Computed values

At the MACE-MPA-0 (machine-learned potential) level, Ni3Sn in P63/mmc (-1.2% uniaxial strain along [1-100]) shows a lowest optical phonon at the zone centre (negative if imaginary) of 94.24 cm⁻¹.
At the PBEsol level, barium metatantalate in P4/mmm shows a lowest optical phonon at the zone centre (negative if imaginary) of 67.75 cm⁻¹, a mean electronic relative permittivity of 5.484, a mean linear thermal expansion coefficient at 300 K of 7.164 10⁻⁶/K, a thermal expansion coefficient across the c axis at 300 K of -0.860 10⁻⁶/K, a thermal expansion coefficient along the c axis at 300 K of 23.21 10⁻⁶/K and a mean Grüneisen parameter at 300 K of 1.922.
According to PBEsol, Tl<sub>2</sub>SnHg<sub>2</sub>Te<sub>4</sub> in C2/m has a lowest optical phonon at the zone centre (negative if imaginary) of 23.59 cm⁻¹.
According to r2SCAN, Al<sub>2</sub>B<sub>3</sub>P<sub>4</sub>As in R3m has a lowest optical phonon at the zone centre (negative if imaginary) of 84.17 cm⁻¹.